Computed values

Formula  Space group  Case  Method  Theoretical E<sub>g</sub> [eV]
C7H8S  P21  at 6 GPa  r2SCAN+rVV10  3.4